orthorhombic LiAl₂VN₄ (Pmn2₁) by HSE → calculated smallest valence-to-conduction band separation at the same k-point 3.84 eV
tetragonal SrCdO₂ (I4₁/amd) by HSE → calculated smallest valence-to-conduction band separation at the same k-point 3.42 eV